Computed values

With r²SCAN, we obtain for Sr2InF7 in P21/c a wavenumber of the most intense infrared band of 251 1/cm, an integrated intensity of the strongest infrared absorption band of 315 km/mol, an IR intensity summed over all modes of 2165 km/mol and an ω_LO,max of 481 1/cm.
Calculations on Sr6CaHf(BO3)6 in R-3 (T = 300 K) with r²SCAN yield an ω at 50% κ_ph accumulation of 47 1/cm and an ω at 90% κ_ph accumulation of 189 1/cm.
Calculations on MgBe2Se3 in Cc with r²SCAN yield a stiffness matrix element C11 of 123 GPa, a stiffness matrix element C12 of 46.9 GPa, a stiffness matrix element C13 of 33.3 GPa, a stiffness matrix element C22 of 125 GPa, a stiffness matrix element C23 of 37.6 GPa and a stiffness matrix element C33 of 122 GPa.
Calculations on SrCaO2 in R-3m (at 600 K) with r²SCAN yield a lattice thermal conductivity along the a axis within a single 100 nm grain of 3.4 W/(m K), a b-axis κ_ph within one 100 nm crystallite of 3.4 W/(m K) and an intragranular κ_lat along the c axis (grain size 100 nm) of 2.8 W/(m K).